Calculated properties

PBE run on CsMg4Sb3 [P4/mmm] finished: density = 3.75 g/cm3, cohesive energy = 2.36 eV per atom
r2SCAN+rVV10 run on Hg3Rb2Te4 [P42/mcm] finished: density = 6.65 g/cm3, E_hull (compound itself excluded from the hull) = 62 meV atom⁻¹, cohesive energy = 2.08 eV per atom
r2SCAN+U run on VCuF7 [C2/m] finished: density = 3.91 g/cm3
r2SCAN+rVV10 run on CsKS3 [Cmc21] finished: density = 2.99 g/cm3, E_hull (compound itself excluded from the hull) = -2 meV atom⁻¹, cohesive energy = 3.18 eV per atom
r2SCAN+rVV10 run on PbLiF3 [Pnma] finished: density = 7.61 g/cm3, E_hull (compound itself excluded from the hull) = 5 meV atom⁻¹, cohesive energy = 4.31 eV per atom
r2SCAN run on MgCaSi2As4 [I-4] finished: density = 3.64 g/cm3, E_hull (compound itself excluded from the hull) = 95 meV atom⁻¹, cohesive energy = 3.58 eV per atom
r2SCAN+rVV10 run on Rb2MgCrCl6 [Cmmm] finished: density = 3.10 g/cm3, cohesive energy = 3.57 eV per atom, Fermi-level density of states = 0.089 per eV per atom
r2SCAN+rVV10 run on U2CSe2 [Pnma] finished: density = 10.46 g/cm3, E_hull (compound itself excluded from the hull) = 182 meV atom⁻¹, cohesive energy = 6.07 eV per atom, Fermi-level density of states = 0.52 per eV per atom
PBE run on Ni9Ba2B6 [R-3m] finished: density = 6.80 g/cm3, E_hull (compound itself excluded from the hull) = 108 meV atom⁻¹, cohesive energy = 5.15 eV per atom, Fermi-level density of states = 0.43 per eV per atom
r2SCAN run on ThMnNi4 [P63mc] finished: density = 10.08 g/cm3, E_hull (compound itself excluded from the hull) = 78 meV atom⁻¹, cohesive energy = 4.92 eV per atom, Fermi-level density of states = 0.62 per eV per atom
r2SCAN run on PbFCl-type EuOCl finished: density = 6.33 g/cm3, cohesive energy = 5.00 eV per atom, Fermi-level density of states = 0.24 per eV per atom; vs expt.: density 6.42 g/cm³
r2SCAN run on PbSc2 [I4/mmm] finished: density = 6.66 g/cm3, E_hull (compound itself excluded from the hull) = 22 meV atom⁻¹, cohesive energy = 4.13 eV per atom, Fermi-level density of states = 0.80 per eV per atom
r2SCAN+U run on TlFeO2 [I-4] finished: density = 7.32 g/cm3
r2SCAN+U run on FeIBr [Cm] finished: density = 4.73 g/cm3, E_hull (compound itself excluded from the hull) = 23 meV atom⁻¹
PBE run on CuMnO3 [P-1] finished: density = 5.57 g/cm3, E_hull (compound itself excluded from the hull) = 22 meV atom⁻¹, cohesive energy = 4.57 eV per atom, Fermi-level density of states = 0.23 per eV per atom
r2SCAN+D4 run on BiSeI [Pnma] finished: density = 6.82 g/cm3, E_hull (compound itself excluded from the hull) = -15 meV atom⁻¹; vs expt.: density 7.16 g/cm³ (298 K, X-ray)